DFT results

vdW-DF-C09 gives LaAlTeSe (Pm) (1 + 1 superlattice) an average volume per atom of 27 Å³/atom.
optPBE-vdW predicts that MoSi2-type Au2Al has an average volume per atom of 17 Å³/atom.
revTPSS predicts that TaTi intermetallic (No. 164) (2 + 2 superlattice) has a N(E) within ~0.4 eV of EF of 1.386 states/eV per atom.
PBEsol predicts that BiNbO4 (P2/c) has a mh* (harmonic average over directions) of 0.887 m_0.
Experimentally, CuInSe2 (I-42d) has a formation enthalpy of -200 kJ/mol. BEEF-vdW gives copper indium diselenide (No. 115) a formation energy per atom of -0.4 eV/atom.
HSE06 predicts that ordered Pd3Al0.5In0.5 (No. 225) (1 + 1 superlattice) has a N(E) within ~0.4 eV of EF of 0.540 states/eV per atom.
PBEsol gives Zr2Mn2GaGeC2 (No. 187) (1 + 1 superlattice) a formation energy per atom of -0.4 eV/atom.
GLLB-SC gives ordered MgSe0.5S0.5 (No. 29) (2 + 2 superlattice) a mh* (harmonic average over directions) of 0.843 m_0.